Computed values

HSE06 run on monoclinic Ti₃ICl₇ (Cm) finished: computed least direct gap = 1.25 eV, computed band gap with spin-orbit coupling = 1.17 eV